Q: What does r²SCAN give for the Cd5HgTe6(100) surface in C2 (20.7 Å thin film)?
A: The calculated Eg^dir is 1.199 eV.

Task: estimate the HISS result for CuSbS in Pnma.
Answer: calculated Eg^dir 1.045 eV

Task: estimate the r2SCANh result for the CdPbAsP(010) surface in Cc (12.9 Å thin film).
Answer: calculated Eg^dir 0.766 eV

Task: estimate the HSE result for the KAlTi2O6(010) surface in C2/c (11.4 Å thin film).
Answer: calculated Eg^dir 4.223 eV

Task: estimate the HSEsol result for the InAl4As3Sb2(100) surface in C2 (18.8 Å thin film).
Answer: calculated Eg^dir 1.235 eV

Task: estimate the r2SCAN+rVV10 result for the (001) surface of Sn2Se3 in Pnma (21.4 Å film).
Answer: calculated Eg^dir 0.658 eV

Task: estimate the r²SCAN result for the alpha-YSF(100) surface in P4/nmm (20.5 Å thin film).
Answer: calculated Eg^dir 1.959 eV

Task: estimate the HISS result for Cs2NiPo2 in Immm.
Answer: calculated Eg^dir 1.971 eV

Task: estimate the DFT-LDA result for a two-dimensional crystal of Ge6SnSe8 in R-3 (number of layers: 2).
Answer: calculated Eg^dir 0.642 eV

Q: What does sX-LDA give for the CsAcSSe(11-20) surface in R3m (6.7 Å thin film)?
A: The calculated Eg^dir is 2.290 eV.

Q: What does HISS give for the KSnF3(10-11) surface in R-3 (16.0 Å thin film)?
A: The calculated Eg^dir is 5.046 eV.

Task: estimate the HSE result for a (001)-oriented film of CsBH4 (film thickness ~14 Å, plane indexed on the ordered lattice, F replacing the outermost H atoms).
Answer: calculated Eg^dir 6.380 eV

Task: estimate the TASK result for a two-dimensional crystal of TaTe4I in P-1 (number of layers: 2).
Answer: calculated Eg^dir 0.815 eV

Q: What does HSE give for a (0001)-oriented film of Ge3N4 (approx. thickness 8 Å, As instead of the outermost N)?
A: The calculated Eg^dir is 2.118 eV.

Task: estimate the HSE result for the FrAsSe3(100) surface in P2_1 (4.9 Å thin film).
Answer: calculated Eg^dir 1.289 eV

Task: estimate the DFT-LDA result for the In3Ga2As4Sb(11-20) surface in R3m (4.2 Å thin film).
Answer: calculated Eg^dir 1.678 eV

Q: What does HSE give for RbHgTlCl6 in P312?
A: The calculated Eg^dir is 3.354 eV.

Q: What does HSE give for the LaVO4(001) surface in I4_1/a (14.8 Å thin film)?
A: The calculated Eg^dir is 4.624 eV.

Q: What does GGA-PBEsol give for MgO in P6_3mc?
A: The calculated Eg^dir is 3.471 eV.
In experiments on MgO (magnesia, Fm-3m), the band gap is 7.8 eV.

Task: estimate the HSE result for NaC in Immm.
Answer: calculated Eg^dir 4.825 eV

Q: What does HSEsol+SOC give for the In2Ga3P5(100) surface in I-4m2 (4.0 Å thin film)?
A: The calculated Eg^dir is 2.225 eV.
As measured, Ga0.6In0.4P (alloy, F-43m) has an optical gap of 1.85 eV (approximate, 3.5-4 nm film made by ion implantation on GaP(111), optical absorption).

Q: What does HSE give for the CdHgO2(11-20) surface in R-3m (7.0 Å thin film)?
A: The calculated Eg^dir is 2.448 eV.

Task: estimate the r2SCAN+D3(BJ)-ATM result for the Mg2CdZnO4(100) surface in I-42m (11.8 Å thin film).
Answer: calculated Eg^dir 0.413 eV

Task: estimate the HSEsol result for a two-dimensional crystal of Cu2SnCl6 in R-3 (number of layers: 2).
Answer: calculated Eg^dir 2.344 eV